[MACE-MPA-0 (machine-learned potential)] Cs3SeO4H [P-43m] (remark: without LO-TO splitting): maximum zone-center phonon frequency (no LO-TO splitting) = 743 cm⁻¹
[DFT (PBEsol)] Mg2Co3Ga [R-3m], +1% isotropic strain within the (0001) plane (remark: without LO-TO splitting): maximum zone-center phonon frequency (no LO-TO splitting) = 339 cm⁻¹
[DFT (PBEsol)] calcium nitride chloride (Ca2NCl) [P63/mmc] (remark: without LO-TO splitting): maximum zone-center phonon frequency (no LO-TO splitting) = 512 cm⁻¹
[DFT (PBEsol)] CdZn4S4Se [R3m] (remark: without LO-TO splitting): maximum zone-center phonon frequency (no LO-TO splitting) = 332 cm⁻¹
[DFT (PBEsol)] Rb3TlCl4 [I4/mmm], -1.5% isotropic strain within the (100) plane (remark: without LO-TO splitting): maximum zone-center phonon frequency (no LO-TO splitting) = 143 cm⁻¹
[DFT (PBEsol)] SrPb3S4 [R-3m], +0.5% [1-100] uniaxial strain (remark: without LO-TO splitting): maximum zone-center phonon frequency (no LO-TO splitting) = 244 cm⁻¹
[hybrid DFT (HSE06)] Cd3Zn2STe4 [Cm], -3.6% isotropic strain within the (010) plane (remark: without LO-TO splitting): maximum zone-center phonon frequency (no LO-TO splitting) = 303 cm⁻¹
[PET-OMat-S (machine-learned potential)] In6P3NSb2 [P3m1] (remark: without LO-TO splitting): maximum zone-center phonon frequency (no LO-TO splitting) = 476 cm⁻¹
[DFT (r2SCAN)] B2PAs [P-4m2], -1.5% isotropic strain within the (100) plane (remark: without LO-TO splitting): maximum zone-center phonon frequency (no LO-TO splitting) = 793 cm⁻¹
[hybrid DFT (HSE06)] AgCuCdSiSe4 [I-4], +1.2% uniaxial strain along [110] (remark: without LO-TO splitting): maximum zone-center phonon frequency (no LO-TO splitting) = 412 cm⁻¹
[hybrid DFT (HSE06)] IrPtGe4 [P4/mmm] (remark: without LO-TO splitting): maximum zone-center phonon frequency (no LO-TO splitting) = 228 cm⁻¹
[DFT (PBEsol)] MgIr2Ga [P4/mmm], (100) in-plane biaxial strain of +1.5%, no out-of-plane cell relaxation (remark: without LO-TO splitting): maximum zone-center phonon frequency (no LO-TO splitting) = 347 cm⁻¹
[DFT-LDA] CsAg2I3 [Immm] (remark: without LO-TO splitting): maximum zone-center phonon frequency (no LO-TO splitting) = 139 cm⁻¹
[MACE-MPA-0 (machine-learned potential)] Ga4NP2Sb [P3m1], +1% [1-100] uniaxial strain (remark: without LO-TO splitting): maximum zone-center phonon frequency (no LO-TO splitting) = 485 cm⁻¹
[hybrid DFT (HSE06)] ScZr2MgN [P4/mmm] (remark: without LO-TO splitting): maximum zone-center phonon frequency (no LO-TO splitting) = 527 cm⁻¹
[hybrid DFT (HSE06)] scandium monogermanide (ScGe) [Cmcm], +1.6% isotropic strain within the (001) plane (remark: without LO-TO splitting): maximum zone-center phonon frequency (no LO-TO splitting) = 265 cm⁻¹
[DFT (r2SCAN)] NaSnH [Ama2] (remark: without LO-TO splitting): maximum zone-center phonon frequency (no LO-TO splitting) = 1416 cm⁻¹
[DFT (r2SCAN)] Nb2Pd3 [Immm], +1.5% [010] uniaxial strain (remark: without LO-TO splitting): maximum zone-center phonon frequency (no LO-TO splitting) = 204 cm⁻¹
[SevenNet-0+D3(BJ) (machine-learned potential)] HfSn3S3Se5 [P3m1], +1.5% [11-20] uniaxial strain (remark: without LO-TO splitting): maximum zone-center phonon frequency (no LO-TO splitting) = 290 cm⁻¹
[DFT (PBEsol)] MgLaRhSi2 [I-4m2] (remark: without LO-TO splitting): maximum zone-center phonon frequency (no LO-TO splitting) = 377 cm⁻¹
[hybrid DFT (HSE06)] CdTiTeO6 [P312] (remark: without LO-TO splitting): maximum zone-center phonon frequency (no LO-TO splitting) = 718 cm⁻¹
[DFT (r2SCAN)] KLaTi2O6 [C2/m] (remark: without LO-TO splitting): maximum zone-center phonon frequency (no LO-TO splitting) = 834 cm⁻¹
[DFT (PBEsol)] Ta2TiN3 [P-62c] (remark: without LO-TO splitting): maximum zone-center phonon frequency (no LO-TO splitting) = 732 cm⁻¹
[Stillinger-Weber (force field)] ZnCd2Se3 [P3m1], -3% [0001] uniaxial strain, lateral dimensions fixed (remark: without LO-TO splitting): maximum zone-center phonon frequency (no LO-TO splitting) = 324 cm⁻¹